Calculated properties

Ag at the Σ5 (310)[001] symmetric tilt grain boundary in bcc W, one solute atom per 0.79 nm² by RPBE (remark: the same calculation in r2SCAN missed its lab check) → E_seg,min (from a bulk W substitutional site, negative if bound) -0.80 eV